Computed values

We ran GGA-PBEsol on tetragonal AlNa2BSe4 in I-4 and found that its CBM effective mass is 0.22 m_e.
We ran GGA-PBEsol on hexagonal Zr3CN2 in P63/mmc and found that its electronic DOS in a window of about ±0.4 eV centered on the Fermi energy is 0.259 states/eV per atom and its total energy with respect to the P-6m2-ordered phase is -4.220 meV/atom.
When tetragonal AgPd8 in I4/mmm is calculated with GGA-PBEsol, the electronic DOS in a window of about ±0.2 eV centered on the Fermi energy is 1.444 states/eV per atom.
When orthorhombic BeCl2 in Ibam (lattice parameters set to BeBr2 values) is calculated with rev-vdW-DF2, the directionally averaged hole effective mass (harmonic mean) is 3.459 m_e.
When tetragonal TiLi2Ag2S4 in I-42m (uniaxially strained by +2% along [001], zero transverse strain) is calculated with HSE, the theoretical minimum direct band gap is 3.253 eV and the median optical transition energy E_med is 5.964 eV.
When tetragonal PtCoIr2 in P4mm (parallel spin configuration) is calculated with GGA-PBEsol, the lattice parameter a is 2.692 Å, the c is 7.421 Å, the D_calc is 19.71 g cm⁻³ and the mean nearest-neighbor separation is 2.610 Å.
We ran r²SCAN on AgSi2Bi2As in Cc and found that its electronic DOS in a window of about ±0.4 eV centered on the Fermi energy is 0.219 states/eV per atom.
We ran PBEsol+DMFT on orthorhombic NiYGe2 in Cmcm and found that its largest local d moment surviving at long times in the paramagnet is 0.030 Bohr magnetons, its max. d-shell μ_inst is 0.974 Bohr magnetons and its quasiparticle mass enhancement is 1.085.